DFT results

HSE06-D3(BJ)//r2SCAN+rVV10 gives trimethoxy(propyl)silane adsorbed on native cobalt oxide, modelled as wurtzite CoO(0001) with 5.7 bridging OH/nm² (1.40 nm² cell) (remark: not checked against measurements; includes a rearrangement of the surface) a molecular adsorption energy (negative if bound) of -1.45 eV.